Simulation summary

Within DFT (r2SCAN), La8Pd2Se2S3O (C2/m) (at 3 GPa) is found to have a lattice constant a of 14.36 Å, a lattice constant b of 8.122 Å, a lattice constant c of 8.314 Å, a density of 6.627 g/cm³, a mean distance to the nearest neighbour of 2.837 Å and a shortest distance from Se to its first shell of neighbours of 2.967 Å.
Within DFT (r2SCAN), tetragonal MnFeZrGe₂ (I4̄m2) is found to have a density of states within about 0.2 eV of the Fermi level of 0.470 states/eV per atom, a spin polarisation near the Fermi level of 32.34 % and a largest spin moment on one atom of 3.032 μB.
Within BLYP, tetragonal PbGe₃ (P4̄m2) (ε_biax = +0.5% in the (110) plane) is found to have a calculated band gap of 0.0 eV.
rhombohedral CsCrTe₂ (R3m) (ε_biax = -1% in the (0001) plane) was studied in DFT (r2SCAN), where its volume equals 33 Å³/atom.